DFT results

Calculations on LuO2H in P63/mmc with DFT (PBE) yield a calculated lowest direct bandgap of 4.00 eV.
With DFT (PBE), we obtain for Cs2AuTl in Fm-3m a mass density of 6.07 g/cm^3, an energy above the lowest-energy combination of other phases of 253 meV/atom, a cohesion energy of 1.59 eV per atom and a DOS at the Fermi level of 1.48 per eV per atom.
Calculations on Ba2TiSnN4 in P4/nmm with r2SCAN meta-GGA yield a net magnetic moment μ of 0.00 μ_B/atom.
Calculations on CsLa2CuSe6 in C2/c with r²SCAN+rVV10 yield a mass density of 5.33 g/cm^3, an energy above the lowest-energy combination of other phases of 18 meV/atom and a cohesion energy of 4.46 eV per atom.